When Ni6Cu2Zn (Fmmm, no. 69) is calculated with PBEsol+DMFT, the maximum dynamically screened moment of a d shell in the paramagnetic state is 0.246 Bohr magnetons, the maximum instantaneous local moment of a d shell is 1.008 Bohr magnetons and the m*/m_band is 2.030.
We ran PBEsol+DMFT on Ba2PtNiSe6 (Fm-3m, no. 225) and found that its maximum dynamically screened moment of a d shell in the paramagnetic state is 0.118 Bohr magnetons, its maximum instantaneous local moment of a d shell is 1.010 Bohr magnetons and its m*/m_band is 1.060.
We ran PBEsol+DMFT on Mo2CoPt2CuAl2 (P-4m2, no. 115) and found that its maximum dynamically screened moment of a d shell in the paramagnetic state is 0.483 Bohr magnetons, its maximum instantaneous local moment of a d shell is 1.862 Bohr magnetons and its m*/m_band is 1.384.
We ran PBEsol+DMFT on WMoTe4 (Amm2, no. 38) and found that its maximum dynamically screened moment of a d shell in the paramagnetic state is 0.000 Bohr magnetons and its maximum instantaneous local moment of a d shell is 1.782 Bohr magnetons.